Calculated properties

The reaction Ge-H* + BuSH → Ge-SBu* + H2 (BuSH = butanethiol) on Si0.5Ge0.5(100), with OH on each dimer's Si and H on its Ge, on alternate sides of the row (supercell area of 1.22 nm²) was studied in r2SCAN+rVV10 (remark: one random arrangement of the alloy), where its interatomic distance across the newly formed S–Ge bond in the relaxed product equals 2.26 Å.